Calculated properties

| Compound | Space group | System | Method | Remark | Formation energy from the elements [eV/atom] |
|---|---|---|---|---|---|
| MoTe₄Zr | Pmn2₁ | - | PBE+D3(BJ) | - | -0.4 |
| Sn2S3Se | Cm | Cm order with 38% unlike pairs | DFT-LDA | - | -0.5 |
| ReTe2 | Pa-3 | - | LAK | doubtful: it includes the strain energy of another functional's geometry | 0.2 |
| AlAsBa₂Se₆ | P4/mmm | - | PET-OMat-S (machine-learned potential) | - | -0.9 |